First-principles data

| formula | symmetry | theory | bulk modulus B [GPa] |
|---|---|---|---|
| Rb2CoS2 | Ibam | r²SCAN+rVV10 | 29 |
| rhombohedral Ag<sub>4</sub>S<sub>8</sub>ScY<sub>3</sub> | #166 | r²SCAN+rVV10 | 76 |